Simulation summary

Compound, System, Theory, Remark, Result
gaseous W(O)H2⁺, cation of: dihydridooxotungsten, ωB97M-V//ωB97X-D3(BJ), -, ground-state spin multiplicity 2
"BMe3 adsorbed on hydroxylated monoclinic ZrO2(-111), with 4.5 bridging OH per nm²", "adsorbed without dissociation, 0.75/nm²", r2SCAN+rVV10, a bond of the surface opens, net Bader charge on the adsorbate -0.01 e; vacuum level shift on adsorption 0.04 eV
low-cristobalite SiO2(101) with 4.9 single silanol groups per square nanometre, "reaction O-H* + Sn(tBu)(NMe2)3 → O-Sn(tBu)(NMe2)2* + HNMe2 (first ligand exchange), A = 1.63 nm² per surface cell", rev-vdW-DF2//r2SCAN+rVV10, not checked against measurements, "adsorption energy before reaction (negative if bound) -1.31 eV; reaction energy (from the separated reactants to the separated products) -1.46 eV; reaction energy (from the separated reactants to the separated products, at the best site found) -1.59 eV; reaction energy (from the separated reactants to the adsorbed products, before desorption) -1.78 eV; desorption energy of the gaseous product 0.32 eV"
P at the Σ17(410)[001] STGB in fcc Cu, A = 0.79 nm² per solute, RPBE, only its sign in r2SCAN was checked against measurements, Rice-Wang change in the work of separation per solute atom (negative if embrittling) (solute left where the cleavage finds it) -0.65 eV